Task: estimate the r2SCAN+rVV10//rev-vdW-DF2 result for the reaction Cu(hfac)(vtms)(g) + 7/2 [AlH(CH3)2]2(g) → CuAl2(s) + Al(hfac)(CH3)2(g) + 4 Al(CH3)3(g) + vtms(g) + 7/2 H2(g) (hfac: hexafluoroacetylacetonate, vtms: vinyltrimethylsilane, SiC5H12) (remark: this method missed its lab check, putting depositions too far uphill).
Answer: electronic reaction energy 0.06 eV, reaction free energy with each gas at 1 bar (200 °C) -3.63 eV, reaction free energy with each gas at 1 bar (300 °C) -4.34 eV and reaction free energy with each gas at 1 bar (400 °C) -5.05 eV

Task: estimate the r2SCAN+rVV10//rev-vdW-DF2 result for the reaction Ti(N(CH3)2)3Cp(g) + 4 SiH3Cl(g) → TiSi2(s) + CpH(g) + 3 CH3NCH2(g) + 2 SiCl2(g) + 7 H2(g) (remark: this method missed its lab check, putting depositions too far uphill).
Answer: electronic reaction energy 7.87 eV, reaction free energy with each gas at 1 bar (200 °C) 2.02 eV, reaction free energy with each gas at 1 bar (300 °C) 0.96 eV and reaction free energy with each gas at 1 bar (400 °C) -0.10 eV

Task: estimate the rev-vdW-DF2 result for the reaction 2 Ni(iPr-dad)2(g) + 3 Al(CH3CH(CH2)CH3)3(g) → Ni2Al3(s) + 9 CH3C(CH2)CH3(g) + 8 CH3CCH(g) + 8 HCN(g) + 33/2 H2(g) (iPr-dad: 1,4-diisopropyl-1,4-diazabutadiene) (remark: this method missed its lab check, putting depositions too far uphill).
Answer: electronic reaction energy 35.96 eV, reaction free energy with each gas at 1 bar (200 °C) 4.09 eV, reaction free energy with each gas at 1 bar (300 °C) -1.45 eV and reaction free energy with each gas at 1 bar (400 °C) -7.02 eV

Task: estimate the rev-vdW-DF2 result for the reaction Ru(acac)2(CO)2(g) + 6 AlH3(N(CH3)3)(g) → RuAl6(s) + 6 N(CH3)3(g) + 2 CH3CHCH2(g) + 6 CO(g) + 10 H2(g) (acac: acetylacetonate) (remark: this method missed its lab check, putting depositions too far uphill).
Answer: electronic reaction energy 5.66 eV, reaction free energy with each gas at 1 bar (200 °C) -6.49 eV, reaction free energy with each gas at 1 bar (300 °C) -8.77 eV and reaction free energy with each gas at 1 bar (400 °C) -11.07 eV

Task: estimate the optB88-vdW//rev-vdW-DF2 result for the reaction NiCp(NO)(g) + 1/2 (CH3)3CNH2(g) → Ni(s) + 9/4 C2H4(g) + 3/2 HCN(g) + CO(g) (remark: this method missed its lab check, putting depositions too far uphill).
Answer: electronic reaction energy 2.06 eV, reaction free energy with each gas at 1 bar (200 °C) -0.82 eV, reaction free energy with each gas at 1 bar (300 °C) -1.35 eV and reaction free energy with each gas at 1 bar (400 °C) -1.89 eV

Task: estimate the RPBE//rev-vdW-DF2 result for the reaction Pt(acac)2(g) + 8 O2(g) → Pt(s) + 10 CO2(g) + 7 H2(g) (acac: acetylacetonate) (remark: this method missed its lab check, putting depositions too far uphill).
Answer: electronic reaction energy -31.35 eV, reaction free energy with each gas at 1 bar (200 °C) -37.05 eV, reaction free energy with each gas at 1 bar (300 °C) -37.99 eV and reaction free energy with each gas at 1 bar (400 °C) -38.96 eV

Q: What does rev-vdW-DF2 give for the reaction 3 RhCl(PF3)2(g) + 11/4 Si2H6(g) → Rh3Si4(s) + 6 PF3(g) + 3/2 SiCl2(g) + 33/4 H2(g) (remark: this method missed its lab check, putting depositions too far uphill)?
A: The electronic reaction energy is -6.59 eV, the reaction free energy with each gas at 1 bar (200 °C) is -12.97 eV, the reaction free energy with each gas at 1 bar (300 °C) is -14.14 eV and the reaction free energy with each gas at 1 bar (400 °C) is -15.31 eV.

Q: What does RPBE//rev-vdW-DF2 give for the overall deposition reaction TiI₄(g) + 4/3 NH₃(g) → TiN(s) + 1/6 N₂(g) + 4 HI(g) (remark: this method missed its lab check, putting depositions too far uphill)?
A: The electronic reaction energy is 2.41 eV, the reaction free energy with each gas at 1 bar (200 °C) is 0.89 eV, the reaction free energy with each gas at 1 bar (300 °C) is 0.68 eV and the reaction free energy with each gas at 1 bar (400 °C) is 0.47 eV.